| Compound | Space group | System | Theory | Result |
|---|---|---|---|---|
| rhombohedral Ca3Al2O6 (calcium aluminum oxide) | R3c | (01-12) face | r²SCAN | surface energy γ 1.28 J/m² |
| pyrite-type PtP2 | Pa-3 | - | a photodiode's simulation (drift-diffusion, with HSE06's gap and AMSET on r2SCAN's bands) | PD bandwidth 73.94 GHz; product of 3 dB bandwidth and QE 73.20 GHz; saturation photocurrent per unit area 15804.3 A/cm²; QE (λ = 530 nm) 99 % |
| double perovskite ScCa2SbO6 | - | - | r²SCAN | magnetization M 0.00 μB/atom |
| orthorhombic Mg-Cu-Zn compound MgCuZn | Imma | - | r²SCAN | atomic volume 14.8 Å^3/atom |
| LiGaGe-type ZnLiSb | - | element: Li | r2SCAN, harmonic | single-axis r.m.s. atomic displacement √⟨u²⟩ of Li at T = 298 K (r2SCAN meta-GGA) 0.194 Å |
| orthorhombic ZnGeN2 | Pna21 | - | r2SCAN with independent particles and HSE06's gap | Abbe's number 23.8; variation of the optical absorption onset with polarisation 0.07 eV; IPA optical dielectric constant 4.99; photovoltaic efficiency limit for an absorber thickness of 500 nm 2.1 %; optical absorption coefficient α at 589 nm 0.00 per μm |
| monoclinic HfZrC (hafnium zirconium carbide) | C2/m | - | Eliashberg theory (on r2SCAN's linear response, with PBEsol's spin-orbit correction) | λ × mean-squared phonon energy from r2SCAN (SOC correction included, if any) 448 meV²; ω_ln 20.5 meV |
| monoclinic CaZn3O4 (calcium zinc oxide) | Cm | (10-1) face | r²SCAN | surface energy γ 0.92 J/m² |
| monoclinic Li5Fe5Cr2O12 (lithium iron chromium oxide) | C2 | - | r2SCAN+U | density ρ 4.68 g cm⁻³; energy relative to competing phases 30 meV atom⁻¹ |
| monoclinic CaGe4O9 | C2 | - | r2SCANh | electronic part of the relative permittivity (ε_el) 3.15; frequency of the lowest-lying optic mode at the zone centre 104 cm-1; max. Gamma-point phonon frequency (incl. LO/TO splitting) 959 cm-1 |
| monoclinic Tl4As2S5 | Cm | - | HSE06+D3 | magnetization M 0.00 μB/atom |
| MgZn4S5 | P3m1 | - | r²SCAN | atomic volume 20.2 Å^3/atom |